DFT results

Q: What does PBE0-D3(BJ)//ωB97X-D3(BJ) give for the gas-phase dissociation Se(OH)(OMe) → Se(OH) + OCH3 (remark: not checked against measurements)?
A: The energy required to break the bond at T = 0 K is 2.28 eV.

Q: What does B2GP-PLYP-D3(BJ)//ωB97X-D3(BJ) give for the gas-phase dissociation nBuOH → CH2CH2OH + C2H5 (parent molecule: 1-butanol) (remark: not checked against measurements)?
A: The energy required to break the bond at T = 0 K is 3.63 eV.

Task: estimate the ωB97M-V//ωB97X-D3(BJ) result for gas-phase BiOF fragmenting into BiO and atomic fluorine (remark: not checked against measurements).
Answer: energy required to break the bond at T = 0 K 3.90 eV

Task: estimate the CCSD(T)//ωB97X-D3(BJ) result for the gas-phase dissociation BMe2(O2CH) → BMe(O2CH) + CH3 (remark: not checked against measurements).
Answer: energy required to break the bond at T = 0 K 3.44 eV

Task: estimate the r²SCAN-D4//ωB97X-D3(BJ) result for the gas-phase dissociation ScCl3(NHMe2) → ScCl2(NHMe2) + Cl (remark: not checked against measurements).
Answer: energy required to break the bond at T = 0 K 5.42 eV

Task: estimate the ωB97M-V//ωB97X-D3(BJ) result for vapor-phase CoBr(CO)3 splitting into neutral CoBr(CO)2 and CO fragments (remark: not checked against measurements; a ground state's spin is unsure).
Answer: energy required to break the bond at T = 0 K 0.83 eV

Q: What does ωB97M-V//ωB97X-D3(BJ) give for gas-phase TiHF3 fragmenting into TiHF2 and atomic fluorine (remark: not checked against measurements)?
A: The energy required to break the bond at T = 0 K is 5.81 eV.

Task: estimate the ωB97M-V//ωB97X-D3(BJ) result for the gas-phase dissociation SiMe3(OAc) → SiMe3 + OAc (remark: not checked against measurements).
Answer: energy required to break the bond at T = 0 K 5.41 eV

Task: estimate the r²SCAN-D4//ωB97X-D3(BJ) result for vapor-phase Sb(SH)2 splitting into neutral Sb(SH) and SH fragments (remark: not checked against measurements).
Answer: energy required to break the bond at T = 0 K 2.45 eV

Q: What does r²SCAN-D4//ωB97X-D3(BJ) give for vapor-phase TiF(OH)2 splitting into neutral TiF(OH) and OH fragments (remark: not checked against measurements)?
A: The energy required to break the bond at T = 0 K is 5.16 eV.

Task: estimate the CCSD(T)//ωB97X-D3(BJ) result for the gas-phase dissociation CF3CF2CH3 → CH3CFCF3 + F (parent molecule: 1,1,1,2,2-pentafluoropropane) (remark: not checked against measurements).
Answer: energy required to break the bond at T = 0 K 5.10 eV

Task: estimate the ωB97M-V//ωB97X-D3(BJ) result for the gas-phase dissociation InMeCl2 → InMeCl + Cl (remark: not checked against measurements).
Answer: energy required to break the bond at T = 0 K 3.97 eV

Q: What does ωB97M-V//ωB97X-D3(BJ) give for gas-phase CH3CHF fragmenting into C2H3F and atomic hydrogen (parent molecule: 1-fluoroethyl radical) (remark: not checked against measurements)?
A: The energy required to break the bond at T = 0 K is 1.53 eV.

Q: What does PBE0-D3(BJ)//ωB97X-D3(BJ) give for the gas-phase dissociation MoCl2(NCMe)2 → MoCl(NCMe)2 + Cl (NCMe: acetonitrile) (remark: not checked against measurements)?
A: The energy required to break the bond at T = 0 K is 4.54 eV.

Task: estimate the B2GP-PLYP-D3(BJ)//ωB97X-D3(BJ) result for the gas-phase dissociation In(allyl)Me → InMe + allyl (remark: not checked against measurements).
Answer: energy required to break the bond at T = 0 K 0.52 eV

Q: What does ωB97M-V//ωB97X-D3(BJ) give for the gas-phase dissociation BCl2(NMe2) → BCl2 + NMe2 (remark: not checked against measurements)?
A: The energy required to break the bond at T = 0 K is 5.42 eV.

Q: What does ωB97M-V//ωB97X-D3(BJ) give for the gas-phase dissociation AlMe2(SMe) → AlMe2 + SMe (remark: not checked against measurements)?
A: The energy required to break the bond at T = 0 K is 4.00 eV.

Q: What does CCSD(T)//ωB97X-D3(BJ) give for gas-phase SnH2Br fragmenting into SnHBr and atomic hydrogen (remark: not checked against measurements)?
A: The energy required to break the bond at T = 0 K is 1.56 eV.

Task: estimate the PBE0-D3(BJ)//ωB97X-D3(BJ) result for the gas-phase dissociation GePhCl3 → GeCl3 + Ph (remark: not checked against measurements).
Answer: energy required to break the bond at T = 0 K 3.61 eV

Q: What does r²SCAN-D4//ωB97X-D3(BJ) give for the gas-phase dissociation Rh(SiH3)(CO)2 → Rh(CO)2 + SiH3 (remark: not checked against measurements)?
A: The energy required to break the bond at T = 0 K is 2.77 eV.

Q: What does ωB97M-V//ωB97X-D3(BJ) give for the gas-phase dissociation ZnMe(vinyl) → ZnMe + C2H3 (remark: not checked against measurements)?
A: The energy required to break the bond at T = 0 K is 3.50 eV.

Task: estimate the r²SCAN-D4//ωB97X-D3(BJ) result for gas-phase IrBr4 fragmenting into IrBr3 and atomic bromine (remark: not checked against measurements; a ground state's spin is unsure).
Answer: energy required to break the bond at T = 0 K 2.09 eV

Q: What does PBE0-D3(BJ)//ωB97X-D3(BJ) give for the gas-phase dissociation AsOF → AsO + F (remark: not checked against measurements)?
A: The energy required to break the bond at T = 0 K is 4.73 eV.

Task: estimate the B2GP-PLYP-D3(BJ)//ωB97X-D3(BJ) result for the gas-phase dissociation OsMe4 → OsMe3 + CH3 (remark: not checked against measurements).
Answer: energy required to break the bond at T = 0 K 3.00 eV

Q: What does CCSD(T)//ωB97X-D3(BJ) give for the gas-phase dissociation GeH2(thf) → GeH(thf) + H (thf: tetrahydrofuran) (remark: not checked against measurements)?
A: The energy required to break the bond at T = 0 K is 3.03 eV.

Q: What does B2GP-PLYP-D3(BJ)//ωB97X-D3(BJ) give for the gas-phase dissociation AsMe2(NHMe) → AsMe2 + NHMe (remark: not checked against measurements)?
A: The energy required to break the bond at T = 0 K is 2.65 eV.

Q: What does ωB97M-V//ωB97X-D3(BJ) give for the gas-phase dissociation HfCp(OH) → HfCp + OH (remark: not checked against measurements; spin-contaminated)?
A: The energy required to break the bond at T = 0 K is 5.75 eV.

Q: What does B2GP-PLYP-D3(BJ)//ωB97X-D3(BJ) give for gas-phase MoOFCl fragmenting into MoOCl and atomic fluorine (remark: not checked against measurements)?
A: The energy required to break the bond at T = 0 K is 5.63 eV.

Task: estimate the B2GP-PLYP-D3(BJ)//ωB97X-D3(BJ) result for the gas-phase dissociation GaMe2(NHtBu) → GaMe2 + NHtBu (remark: not checked against measurements).
Answer: energy required to break the bond at T = 0 K 3.76 eV

Q: What does PBE0-D3(BJ)//ωB97X-D3(BJ) give for the gas-phase dissociation Al(vinyl)3 → Al(vinyl)2 + C2H3 (remark: not checked against measurements)?
A: The energy required to break the bond at T = 0 K is 3.76 eV.

Task: estimate the r²SCAN-D4//ωB97X-D3(BJ) result for the gas-phase dissociation MoO(Me-amd) → MoO + Me-amd (Me-amd: N,N'-dimethylacetamidinato) (remark: not checked against measurements).
Answer: energy required to break the bond at T = 0 K 4.39 eV

Q: What does r²SCAN-D4//ωB97X-D3(BJ) give for the gas-phase dissociation GeF2I2 → GeF2I + I (remark: not checked against measurements)?
A: The energy required to break the bond at T = 0 K is 2.47 eV.